Formula	Symmetry	System	Functional	Seebeck coefficient at 300 K and a carrier concentration of 1e+18 cm⁻³ [μV/K]	Seebeck coefficient at 300 K and a carrier concentration of 1e+19 cm⁻³ [μV/K]	Seebeck coefficient at 300 K and a carrier concentration of 1e+20 cm⁻³ [μV/K]	Seebeck coefficient at 300 K and a carrier concentration of 1e+21 cm⁻³ [μV/K]
magnesium orthostannate	Pbam	hole carriers	r²SCAN+SOC	642	445	260	128